{"compound": "amorphous In-Ga-Zn-O (In:Ga:Zn = 5:1:3)", "system": "O atom (bonded to 1 In and 3 Zn at 1.92 to 2.32 Å), defect-free, quenched sample 5", "method": "HSE06 on r2SCAN geometries", "remark": "such values missed their lab check; a learned potential made the glass", "quadrupole coupling C_Q of ¹⁷O [MHz]": -0.62}
{"compound": "amorphous indium gallium oxide with an atomic In:Ga ratio of 2:1", "system": "O atom (bonded to 3 In; 3.24 Å from the defect) at an O vacancy (charge +2; the missing O was bonded to 4 In; nearest metals In at 1.8 Å, In at 2.3 Å, In at 2.5 Å, In at 2.8 Å and Ga at 3.5 Å)", "method": "r2SCAN", "remark": "such values missed their lab check; a learned potential made the glass; includes a lasting rearrangement of the glass", "quadrupole coupling C_Q of ¹⁷O [MHz]": 5.51, "field-gradient asymmetry η": 0.26}
{"compound": "amorphous In-Ga-Zn oxide (In:Ga:Zn = 1:3:6)", "system": "O atom (bonded to 1 In and 3 Zn at 1.92 to 2.11 Å), defect-free, quenched sample 5", "method": "r2SCAN", "remark": "such values missed their lab check; a learned potential made the glass", "quadrupole coupling C_Q of ¹⁷O [MHz]": -2.88, "field-gradient asymmetry η": 0.51}
{"compound": "amorphous In-Ga-Zn-O (In:Ga:Zn = 3:1:1)", "system": "O atom (bonded to 2 In and 1 Ga at 1.85 to 2.12 Å), defect-free, quenched sample 6", "method": "r2SCAN", "remark": "such values missed their lab check; a learned potential made the glass", "quadrupole coupling C_Q of ¹⁷O [MHz]": 5.18, "field-gradient asymmetry η": 0.57}